First-principles data

With r2SCAN with HSE06's shift, we obtain for amorphous Ge38Sb19Se43 (remark: a learned potential made the glass) a refractive index at a wavelength of 1550 nm of 4.043.
Calculations on non-crystalline B13Co56Si16Zr15 with r2SCAN (remark: a learned potential made the glass) yield a density (d) of 7.371 g/cm3, a mean bond length ⟨d⟩ of 2.545 Å and a formation energy E_f of -0.255 eV atom⁻¹.
With r2SCAN+rVV10, we obtain for Hf0.74Ta0.14Al0.12O2.01 glass (remark: a learned potential made the glass) a density (d) of 8.625 g/cm3, a tensile modulus of 150 GPa, a mean cation coordination number of 6.14, a mean bond length ⟨d⟩ of 2.063 Å and a formation energy E_f of -3.56 eV atom⁻¹.
Calculations on amorphous C40Si37N23 at 2.770 g/cm³ with r2SCAN+rVV10 (remark: a learned potential made the glass) yield a tensile modulus of 255 GPa, a mean coordination number ⟨r⟩ of 3.52, a mean bond length ⟨d⟩ of 1.767 Å, a formation energy E_f of -0.136 eV atom⁻¹ and a pressure of -2.8 GPa.
Calculations on Zr0.53Si0.47O2 glass with r2SCAN+rVV10 (remark: a learned potential made the glass) yield a density (d) of 3.810 g/cm3, a tensile modulus of 85.9 GPa, a mean cation coordination number of 5.08, a mean bond length ⟨d⟩ of 1.931 Å and a formation energy E_f of -3.28 eV atom⁻¹.
With r2SCAN+rVV10, we obtain for Si0.67Mg0.2Al0.13O1.735 glass (remark: a learned potential made the glass) a density (d) of 2.416 g/cm3, a tensile modulus of 77.5 GPa, a mean cation coordination number of 4.09, a mean bond length ⟨d⟩ of 1.732 Å and a formation energy E_f of -2.99 eV atom⁻¹.
Calculations on amorphous Si70Sr30 oxynitride with 18% N with r2SCAN (remark: a learned potential made the glass) yield a static dielectric constant of 8.65.
Calculations on amorphous Zr78La22 oxide with r2SCAN with HSE06's shift (remark: a learned potential made the glass) yield a theoretical band gap energy by the Tauc method of 5.12 eV and a refractive index at a wavelength of 633 nm of 2.160.
With r2SCAN with HSE06's shift, we obtain for Zn0.58Si0.2Sn0.12In0.1O1.37 glass (remark: a learned potential made the glass) a refractive index at a wavelength of 633 nm of 1.887.
Calculations on amorphous Hf50Zr38Ta12 oxide with r2SCAN with HSE06's shift (remark: a learned potential made the glass) yield a theoretical band gap energy by the Tauc method of 5.09 eV and a refractive index at a wavelength of 633 nm of 2.150.
With r2SCAN with HSE06's shift, we obtain for Si0.59B0.24Zr0.17O1.88 glass (remark: a learned potential made the glass) a theoretical band gap energy by the Tauc method of 6.04 eV and a refractive index at a wavelength of 633 nm of 1.591.
Calculations on Ga15Ge31Se54 glass with r2SCAN+D3 (remark: a learned potential made the glass) yield an energy of formation of -0.297 eV atom⁻¹.